DFT results

DD-PBE0 on HSE06 geometries run on diamond cubic Si, interstitial Si (Siᵢ), charge -1, spin 1/2, about C2v symmetry, nucleus: Si with 4 Si at 2.29 to 2.46 Å, part of the defect and with the most spin, mean of 2 alike (remark: probably depends on the cell's size; sensitive to the k-mesh) finished: Voronoi spin population of the atom = 0.118 electrons
r2SCAN on HSE06 geometries run on 3C-SiC (F-43m), vacancy of C next to a vacancy of Si, 3C polytype, charge +1, spin 3/2, about C3v symmetry, nucleus: Si with 4 C at 1.88 to 1.89 Å, 4.61 Å from the atom with the most spin, mean of 3 alike (remark: a state with opposed spins is lower; not HSE06's ground state) finished: Voronoi spin population of the atom = 0.007 electrons
r2SCAN on HSE06 geometries run on polar orthorhombic HfO₂ (Pca2₁, no. 29), H interstitial (Hᵢ), charge 0, spin 1/2, about C1 symmetry, nucleus: Hf with 7 O at 2.03 to 2.27 Å, 4.66 Å from the atom with the most spin (remark: this charge is never the stable one; the electron may be partly the host's own) finished: Voronoi spin population of the atom = 0.007 electrons
r2SCAN on HSE06 geometries run on beta-Si₃N₄, Zn-for-Si substitution (Zn_Si), charge 0, spin 1, about Cs symmetry, nucleus: Si with 4 N at 1.72 to 1.75 Å, 1.75 Å from the atom with the most spin, mean of 2 alike finished: Voronoi spin population of the atom = 0.001 electrons